We ran r2SCANh on MgIn7V7O28(SO4) (space group #1) and found that its formation energy from the elements is -2.25 eV per atom.
When KLaCo3Ge3 (space group #129) (NM calculation) is calculated with r2SCAN+rVV10, the formation energy from the elements is -0.32 eV per atom.
When Fe13Si3 (space group #221) is calculated with r²SCAN, the formation energy from the elements is -0.15 eV per atom.
We ran r²SCAN on NiCuZnAl (space group #216) and found that its formation energy from the elements is -0.33 eV per atom.
We ran r²SCAN on Ti5Mo2Zn2C6 (space group P-3m1) and found that its formation energy from the elements is -0.67 eV per atom.
We ran HSE on Li2Ag8Be5Ge4SiS20 (space group #5) and found that its formation energy from the elements is -0.67 eV per atom.
We ran r2SCAN+rVV10 on CaY3ZnInSe8 (space group Pmc21) and found that its formation energy from the elements is -1.73 eV per atom.
We ran r²SCAN on Rh4IrCd2SiB2 (space group #127) and found that its formation energy from the elements is -0.46 eV per atom.
We ran r2SCAN+U on Li4Fe3CrO8 (space group #21) and found that its formation energy from the elements is -2.05 eV per atom.
When RbPt2Ge2 (space group #69) is calculated with r²SCAN, the formation energy from the elements is -0.49 eV per atom.
When ZnGa2Se2S2 (space group #111) is calculated with r2SCAN+rVV10, the formation energy from the elements is -0.81 eV per atom.
We ran r2SCAN+rVV10 on NaGaSe2 (space group Pna21) and found that its formation energy from the elements is -0.99 eV per atom.
We ran r²SCAN on Hg5Ir3Te6 (space group #63) and found that its formation energy from the elements is -0.15 eV per atom.
We ran r²SCAN on YSc2O4 (space group #63) and found that its formation energy from the elements is -3.65 eV per atom.
We ran r²SCAN on Ni3InSnS2 (space group #166) and found that its formation energy from the elements is -0.45 eV per atom.
We ran r²SCAN on KSc2V4Si8O24 (space group #12) and found that its formation energy from the elements is -2.93 eV per atom.
When BaCa3Cu4N4 (space group #111) is calculated with r²SCAN, the formation energy from the elements is -0.56 eV per atom.
Experiment gives NbCo2 (Fd-3m) a formation enthalpy of -0.198 eV/atom (298 K). We ran r²SCAN on cubic Laves phase NbCo2 and found that its formation energy from the elements is -0.07 eV per atom.
We ran r²SCAN on Co5Si3 (space group #55) and found that its formation energy from the elements is -0.35 eV per atom.
When LaSiO3F (space group #190) is calculated with r²SCAN, the formation energy from the elements is -3.64 eV per atom.
We ran r2SCAN+rVV10 on CsZr2BTe2 (space group #164) and found that its formation energy from the elements is -0.93 eV per atom.
We ran r²SCAN on CaIn2As2 (space group R-3m) and found that its formation energy from the elements is -0.78 eV per atom.
We ran r2SCAN+rVV10 on BiAs (space group #167) and found that its formation energy from the elements is 0.05 eV per atom.
When CsHf8Nb8Si16Sb9Te7 (space group #8) is calculated with r2SCAN+rVV10, the formation energy from the elements is -0.63 eV per atom.
When CsCo43Ni2 (space group #162) is calculated with r²SCAN, the formation energy from the elements is 0.06 eV per atom.
When TiMoN2 (space group R-3m) is calculated with r²SCAN, the formation energy from the elements is -1.08 eV per atom.
When SrCuGaTeO6 (space group #2) is calculated with r2SCAN+U, the formation energy from the elements is -1.75 eV per atom.
We ran r²SCAN on Lu3AlO6 (space group #148) and found that its formation energy from the elements is -3.71 eV per atom.
When TlTa6W2Si8N20 (space group P-6m2) is calculated with GGA-PBEsol, the formation energy from the elements is -1.14 eV per atom.
When Zr7ReB16 (space group #191) is calculated with r²SCAN, the formation energy from the elements is -0.90 eV per atom.
We ran r²SCAN on Hf2ZrC2N (space group #129) and found that its formation energy from the elements is -1.39 eV per atom.
When LiAlP2S6 (space group C2) is calculated with r2SCAN+rVV10, the formation energy from the elements is -0.78 eV per atom.